{"formula": "HfCa6S8", "sg": "Fm-3m", "case": "+3% uniaxial deformation along [111]", "xc": "SOGGA11-X", "calculated electronic band gap [eV]": 5.06}
{"formula": "CaCuAs", "sg": "P63/mmc", "xc": "DFT-PBEsol", "density of states within about 0.2 eV of the Fermi energy [states/eV per atom]": 0.140}
{"formula": "SbNO2F6", "sg": "Cmmm", "case": "P = 2 GPa", "xc": "HSE06+BSE", "binding energy of the lowest Q = 0 exciton [eV]": 3.192, "first bright exciton energy EX [eV]": 4.527, "reflectance (589 nm) [%]": 4.754, "n(589 nm)": 1.558}
{"formula": "Cu3YB2", "sg": "P6/mmm", "xc": "DFT-r2SCAN", "crystal density [g/cm3]": 6.979, "average nearest-neighbor distance ⟨dNN⟩ [angstrom]": 2.303, "a-axis length [angstrom]": 5.050, "lattice constant c [angstrom]": 3.244, "avg. NN distance at the Cu site (4 neighbors) [angstrom]": 2.181}
{"formula": "Mg3Cu2Mn3", "sg": "Immm", "xc": "DFT-r2SCAN", "V/N [Å3/atom]": 16.2}
{"formula": "PbFe5", "sg": "P4/mmm", "case": "spins antiparallel between neighbouring (110) planes", "xc": "DFT-r2SCAN", "density of states within about 0.4 eV of the Fermi energy [states/eV per atom]": 0.939, "largest single-site spin moment (m_max) [μB]": 2.886, "energy relative to the ferromagnetically initialized state [meV per Fe atom]": 306.3}
{"formula": "Al2InYN4", "sg": "C2/m", "xc": "DFT-PBEsol", "total (electronic + ionic) dielectric constant": 31.0}
{"formula": "GeSc2HfO6", "sg": "P-6m2", "xc": "DFT-r2SCAN", "density of states within about 0.2 eV of the Fermi energy [states/eV per atom]": 0.177}
{"formula": "W3Co2Al3", "sg": "P-62m", "case": "+1.2% biaxial strain in the (11-20) plane", "xc": "HISS", "density of states within about 0.2 eV of the Fermi energy [states/eV per atom]": 0.311, "energy difference ΔE with respect to the unstrained lattice [meV/atom]": 4.211, "mean in-plane stress σ∥ (positive = tensile) [GPa]": 4.216}
{"formula": "Al2SeSCl2", "sg": "Pm", "case": "+1.2% uniaxial strain along [010]", "xc": "TASK", "remark": "doubtful", "effective mass of electrons [mₑ]": 0.46}
{"formula": "Li3AsO4", "sg": "P-43n", "xc": "DFT-r2SCAN", "V/N [Å3/atom]": 10.2}
{"formula": "VS2", "sg": "P4_2/mnm", "xc": "OFR2", "density of states within about 0.2 eV of the Fermi energy [states/eV per atom]": 0.843}
{"formula": "ScB6As7", "sg": "R3", "case": "on the lattice of AlB6As7", "xc": "GFN1-xTB (tight binding)", "calculated minimum direct band gap [eV]": 0.886}
{"formula": "KCN", "sg": "Cc", "xc": "DFT-HSE06", "photon energy at which the absorption coefficient reaches 10 μm⁻¹ [eV]": 7.689, "reflectance (589 nm) [%]": 4.040, "n(589 nm)": 1.503, "imaginary refractive index (589 nm)": 0.000, "n(193 nm)": 1.692, "imaginary refractive index (193 nm)": 0.000, "expt.": "KCN (Fm-3m): refractive index = 1.41 (single crystal, at 589 nm, 298 K)"}
{"formula": "Tl3MnCl5", "sg": "I4/mcm", "xc": "DFT-r2SCAN", "remark": "doubtful", "effective mass of electrons [mₑ]": 1.18}
{"formula": "SnAg2ZnS4", "sg": "I222", "xc": "DFT-r2SCAN", "effective mass of electrons [mₑ]": 0.42}